Calculated properties

* Pb7Se2Te5 (P-1, No. 2): DFT-PBEsol lattice constant a 4.486 Å, b 7.774 Å, lattice parameter c 13.45 Å
* La4PtPd3 (Pmm2, No. 25): DFT (r2SCAN) lattice constant a 3.979 Å, b 4.601 Å, lattice parameter c 11.15 Å, volumetric mass density 8.702 g/cm^3, average nearest-neighbor distance 3.047 Å, mean nearest-neighbour (NN) distance of palladium for a coordination number of 9 3.098 Å
* Cs2NaAuF6 (I4/mmm, No. 139), sulfur at the fluorine position (6-fold site), 1 out of 18: DFT (r2SCAN) lattice constant a 6.134 Å, lattice parameter c 10.05 Å, mean shortest interatomic distance from the doping site 2.195 Å, ΔV/V (per-atom volumes) 4.106 %
* La3Y12Sc (P4/mmm, No. 123), strontium at the lanthanum position (site 2 of 2), 1 out of 6: DFT-PBEsol lattice constant a 5.014 Å, lattice parameter c 19.97 Å, mean dopant–neighbour distance over the 12 closest atoms 3.609 Å, ΔV/V (per-atom volumes) 0.765 %
* lead(II) oxide (P2_12_12_1, No. 19), bismuth at the lead position (site 2 of 2), 1 out of 16: DFT (r2SCAN) lattice constant a 5.308 Å, b 5.512 Å, lattice parameter c 10.72 Å, mean dopant–neighbour distance over the 3 closest atoms 2.138 Å, ΔV/V (per-atom volumes) -1.030 %
* MgVO3 (Cmcm, No. 63), tungsten at the vanadium position, 1 out of 8: hybrid DFT (HSE06) lattice constant a 5.270 Å, b 10.13 Å, lattice parameter c 5.229 Å, mean shortest interatomic distance from the doping site 1.732 Å, ΔV/V (per-atom volumes) 1.020 %
* Y4GaAsS2 (P2/m), O substituting for S (site 2 of 2), 1 in 8: DFT (r2SCAN) lattice constant a 7.007 Å, b 3.925 Å, lattice parameter c 7.019 Å, mean dopant–neighbour distance over the 6 closest atoms 2.687 Å, ΔV/V (per-atom volumes) -2.200 %
* Ag2CuSnTe4 (I-42m): DFT-PBEsol lattice constant a 6.103 Å, lattice parameter c 12.84 Å, volumetric mass density 6.307 g/cm^3, average nearest-neighbor distance 2.615 Å, shortest interatomic distance 2.537 Å
* Zr4Sn2CN (P-3m1, No. 164): DFT (r2SCAN) lattice constant a 3.341 Å, lattice parameter c 14.63 Å, volumetric mass density 7.379 g/cm^3, average nearest-neighbor distance 2.492 Å, shortest interatomic distance 2.293 Å
* Au3Sb2 (P-3m1, No. 164): DFT-PBEsol lattice constant a 3.805 Å, lattice parameter c 8.774 Å, volumetric mass density 12.59 g/cm^3, average nearest-neighbor distance 2.798 Å, shortest interatomic distance 2.785 Å
* Y3Au2Ga (P4/mmm, No. 123), scandium at the yttrium position (next to 4 Au and 4 Ga), 1 out of 12: DFT (r2SCAN) lattice constant a 3.566 Å, lattice parameter c 10.69 Å, mean dopant–neighbour distance over the 8 closest atoms 2.953 Å, ΔV/V (per-atom volumes) -1.438 %
* La6Ir2PtNi (R3, No. 146), copper at the platinum position, 1 out of 4: DFT (r2SCAN) lattice constant a 7.197 Å, lattice parameter c 19.81 Å, mean dopant–neighbour distance over the 7 closest atoms 2.987 Å, ΔV/V (per-atom volumes) -0.688 %